{"compound": "CdCa2C3N6", "space_group": "No. 12", "method": "DFT-HSE06", "computed band gap [eV]": 4.09}
{"compound": "NbSi3C3Sn", "space_group": "No. 6", "method": "DFT-r2SCAN", "energy of formation [eV per atom]": 0.42}
{"compound": "MoSnTe4", "space_group": "No. 59", "method": "DFT-HSE06", "computed band gap [eV]": 0.00}
{"compound": "Ru3HfB", "space_group": "No. 221", "method": "RPA@r2SCAN", "energy of formation [eV per atom]": -0.47}
{"compound": "Cu4FeS4", "space_group": "No. 121", "method": "DFT-PBEsol", "density of states within about 0.2 eV of the Fermi level [states/eV per atom]": 0.340, "spin polarisation near the Fermi level [%]": 87.39, "shear modulus (Hill average) [GPa]": 35.42, "Young's modulus (Hill average) [GPa]": 94.50, "elastic constant C11 [GPa]": 134.4, "elastic constant C12 [GPa]": 72.36}
{"compound": "Hg3BeS4", "space_group": "No. 121", "system": "(001)-plane biaxial strain: +0.5%", "method": "DFT-PBEsol", "remark": "without LO-TO splitting", "top optical phonon [cm⁻¹]": 502}
{"compound": "CdFe3", "space_group": "No. 65", "method": "TM", "remark": "doubtful: a reported test of magnetic order or of stability may not show what is said of it", "largest spin moment on one atom [μB]": 2.575}
{"compound": "RhAgCs2F6", "space_group": "No. 225", "method": "PET-MAD-S 1.6+D3(BJ) (machine-learned potential)", "lowest optical phonon at the zone centre (negative if imaginary) [cm⁻¹]": 71.44}
{"compound": "Al3CuLa", "space_group": "No. 107", "method": "optB88-vdW", "volume [Å³ per atom]": 20.0}
{"compound": "Hf2La2O5Se2", "space_group": "No. 139", "method": "DFT-r2SCAN", "energy of formation [eV per atom]": -3.37}
{"compound": "WHgN2", "space_group": "No. 194", "method": "PET-OMAD-S (machine-learned potential)", "remark": "without LO-TO splitting", "top optical phonon [cm⁻¹]": 646}
{"compound": "CsAg2RhCl6", "space_group": "R-3", "method": "vdW-DF3-opt2", "mean electron mass [electron masses]": 2.44}
{"compound": "SiGeSe4O12", "space_group": "No. 2", "method": "optPBE-vdW", "remark": "doubtful", "hole mass (harmonic mean over directions) [m_e]": 4.818}
{"compound": "GaAlSc2N4", "space_group": "No. 12", "system": "(001)-plane biaxial strain: +2.4%", "method": "DFT-PBEsol", "volume [Å³ per atom]": 10.3}
{"compound": "AuScMg2", "space_group": "No. 216", "method": "DFT-r2SCAN", "density [g/cm³]": 6.299, "mean distance to the nearest neighbour [Å]": 2.919, "lattice constant a [Å]": 6.741, "mean distance from the Au site to its 8 nearest neighbours [Å]": 2.919}
{"compound": "Pt3CaB", "space_group": "No. 99", "method": "DFT-HSE06", "remark": "without LO-TO splitting", "top optical phonon [cm⁻¹]": 604}